First-principles data

compound	system	functional	remark	result
4-cation-layer unsupported (101) slab of anatase TiO₂ (space group I41/amd)	2×1 cell, with 1 H2O taken up on each face per 39 Å² cell	r²SCAN+rVV10	not checked against measurements	change from the bulk in the spacing between cation layers 1 and 2 (counted from the surface, mean of both faces) 0.4 %; change from the bulk in the spacing between cation layers 2 and 3 (counted from the surface, mean of both faces) -0.3 %
unsupported (001) nanosheet comprising 4 cationic layers of orthorhombic Pca21-ZrO₂	polar axis c, 1×2 cell, with 1 × (O²⁻ added on the positive face and O²⁻ taken off on the negative face) per 53 Å² cell	r²SCAN+rVV10	not checked against measurements; it may have no barrier to the lower form; only metastable	change from the bulk in the spacing between cation layers 1 and 2 (counted from the polarization's positive face) -4.0 %; change from the bulk in the spacing between cation layers 2 and 3 (counted from the polarization's positive face) -0.3 %; change from the bulk in the spacing between cation layers 3 and 4 (counted from the polarization's positive face) -3.1 %
free-standing (010) slab of monoclinic (P21/c) HfO₂ with 6 cation layers	with 1 HCl taken up on each face per 26 Å² cell	r²SCAN+rVV10	not checked against measurements	change from the bulk in the spacing between cation layers 1 and 2 (counted from the surface, mean of both faces) 0.0 %; change from the bulk in the spacing between cation layers 2 and 3 (counted from the surface, mean of both faces) 0.2 %; change from the bulk in the spacing between cation layers 3 and 4 (counted from the surface, mean of both faces) -0.2 %
a free-standing (100) film of 6 cation layers cut from β (C2/m) Ga2O3	indexed on a 12.2 × 3.0 × 5.8 Å cell, at +2% biaxial strain, bare	r²SCAN+rVV10	this method missed its lab check	change from the bulk in the spacing between cation layers 1 and 2 (counted from the surface, mean of both faces) 0.0 %; change from the bulk in the spacing between cation layers 2 and 3 (counted from the surface, mean of both faces) -1.3 %; change from the bulk in the spacing between cation layers 3 and 4 (counted from the surface, mean of both faces) -0.1 %
a free-standing (100) film of 6 cation layers cut from α-PbO2-type (Pbcn) SnO2	indexed on a 4.7 × 5.7 × 5.2 Å cell, bare	r²SCAN+rVV10	this method missed its lab check	change from the bulk in the spacing between cation layers 1 and 2 (counted from the surface, mean of both faces) -0.9 %; change from the bulk in the spacing between cation layers 2 and 3 (counted from the surface, mean of both faces) -0.3 %; change from the bulk in the spacing between cation layers 3 and 4 (counted from the surface, mean of both faces) 0.0 %
free-standing wz-GaN(0001) (bulk space group P6_3mc, thickness of 3 cation layers)	2×2 cell, with 1 × (N³⁻ added on the positive face and N³⁻ taken off on the negative face) per 35 Å² cell	r²SCAN+rVV10	not checked against measurements	change from the bulk in the spacing between cation layers 1 and 2 (counted from the polarization's positive face) 0.5 %; change from the bulk in the spacing between cation layers 2 and 3 (counted from the polarization's positive face) -0.1 %
free-standing (110) slab of tetragonal (P42/nmc) Hf₀.₅Zr₀.₅O₂ with 8 cation layers	indexed on a 3.6 × 3.6 × 5.2 Å cell, Hf and Zr in alternate planes, in-plane lattice relaxed, with areas as cut, bare	r²SCAN+rVV10	this method missed its lab check	change from the bulk in the spacing between cation layers 1 and 2 (counted from the surface, mean of both faces) 4.2 %; change from the bulk in the spacing between cation layers 2 and 3 (counted from the surface, mean of both faces) 1.9 %; change from the bulk in the spacing between cation layers 3 and 4 (counted from the surface, mean of both faces) 1.1 %; change from the bulk in the spacing between cation layers 4 and 5 (counted from the surface, mean of both faces) 0.9 %
a free-standing (11-20) film of 10 cation layers cut from wurtzite (P63mc) AlN	with 3 HF taken up on each face per 27 Å² cell	r²SCAN+rVV10	not checked against measurements	change from the bulk in the spacing between cation layers 1 and 2 (counted from the surface, mean of both faces) 17.9 %; change from the bulk in the spacing between cation layers 2 and 3 (counted from the surface, mean of both faces) -6.0 %; change from the bulk in the spacing between cation layers 3 and 4 (counted from the surface, mean of both faces) 2.7 %; change from the bulk in the spacing between cation layers 4 and 5 (counted from the surface, mean of both faces) -1.4 %; change from the bulk in the spacing between cation layers 5 and 6 (counted from the surface, mean of both faces) 1.1 %